DFT results

According to r²SCAN+rVV10, one CH4 molecule on free-standing graphene with a 10-atom vacancy cluster (two fused rings) edged by 8 C-H groups (one H per rim carbon) (remark: r2SCAN+rVV10 missed its lab check on the few such cases measured) has a permeation transition-state energy relative to the gas phase of 0.43 eV, an energy of physisorption (negative if energetically favourable) of -0.155 eV and a penetration barrier relative to the physisorption minimum of 0.59 eV.